Compound  Space group  Functional  Result  observed
Fe7Ti3O15  P-1  r²SCAN+U  density ρ 4.93 g/cm^3; energy above the lowest-energy combination of other phases 5 meV per atom  -
Cu₄CdZnSn₂S₈  P-42m, no. 111  DFT-r2SCAN  density ρ 4.69 g/cm^3; energy above the lowest-energy combination of other phases 10 meV per atom; cohesive energy 3.55 eV per atom  -
AgNpSe2  P21/c  DFT-r2SCAN  density ρ 8.53 g/cm^3; energy above the lowest-energy combination of other phases 17 meV per atom; cohesive energy 4.33 eV per atom  -
V₆AuGa  Pm-3, no. 200  DFT-r2SCAN  density ρ 8.36 g/cm^3; energy above the lowest-energy combination of other phases 16 meV per atom; cohesive energy 4.47 eV per atom; N(E_F) 1.13 per eV per atom  -
rock-salt BaO  Fm-3m  DFT-r2SCAN  density ρ 5.98 g/cm^3; energy above the lowest-energy combination of other phases -511 meV per atom; cohesive energy 5.20 eV per atom  density = 6.02 g/cm³ (halite type), cohesive energy = 5.15 eV per atom (from formation heats)
Cu3Au-type TiZn₃  -  DFT-r2SCAN  density ρ 6.94 g/cm^3; energy above the lowest-energy combination of other phases 1 meV per atom; cohesive energy 2.49 eV per atom; N(E_F) 0.62 per eV per atom  -
Sr₂CaO₃  Fddd, no. 70  DFT-r2SCAN  density ρ 4.55 g/cm^3; energy above the lowest-energy combination of other phases 26 meV per atom; cohesive energy 5.40 eV per atom  -
Fe₃GaSn₂  P6/mmm, no. 191  DFT-r2SCAN  density ρ 7.66 g/cm^3; energy above the lowest-energy combination of other phases 86 meV per atom; cohesive energy 3.89 eV per atom; N(E_F) 0.31 per eV per atom  -
NaAgPdSe₂  Cmc2₁, no. 36  r²SCAN+rVV10  density ρ 6.44 g/cm^3; energy above the lowest-energy combination of other phases 25 meV per atom; cohesive energy 3.40 eV per atom  -
Sr₃Sn₅  Cmcm, no. 63  DFT-r2SCAN  density ρ 5.60 g/cm^3; energy above the lowest-energy combination of other phases 22 meV per atom; cohesive energy 3.34 eV per atom; N(E_F) 0.40 per eV per atom  -
Sr8Ni  Fm-3m  DFT-r2SCAN  density ρ 2.81 g/cm^3; cohesive energy 2.11 eV per atom; N(E_F) 0.65 per eV per atom  -
Ni (nickel)  Fm-3m, no. 225  revTPSS  density ρ 9.43 g/cm^3; N(E_F) 1.40 per eV per atom  density = 8.9 g/cm³ (fibre)